Formula, Space group, System, Method, Remark, Result
near-interfacial O_i defect in an a-Al2O3/a-InGa3Zn2O8 stack, -, "6.4 Å into the amorphous InGa3Zn2O8 from interface 2, bonded to 1 O at charge +2, bonded to 1 Ga + 2 In + 1 Zn at charge -2", TASK, one site in one model; the glass itself may hold the carrier; the same calculation in HSE06 missed its lab check, (+2/+1) charge transition level above the a-InGa3Zn2O8 VBM 0.30 eV
P-doped Σ7 (321)[-111] symmetric tilt grain boundary in fcc Rh, -, "minimum-energy interstitial configuration, one solute per 0.81 nm²", r2SCAN meta-GGA, this method missed its lab check, segregation energy from substitutional solution in bulk rhodium (negative when the solute is bound) -1.68 eV
LuHCl, No. 166, DFT-r2SCAN optimised crystal structure, r2SCAN meta-GGA, "without dispersion, so weakly bound layers or chains may lie too far apart", ⟨v_F⟩ 3.88 ×10⁵ m/s
wurtzite GaN, -, "O interstitial (O_i), -1 charge state, S = 1/2, symmetry close to Cs", DD-PBE0 on HSE06 geometries, this charge is never the stable one, total spin-up minus spin-down population of the Ga atoms 0.00 electrons; total spin-up minus spin-down population of the N atoms 0.73 electrons; total spin-up minus spin-down population of the O atoms 0.27 electrons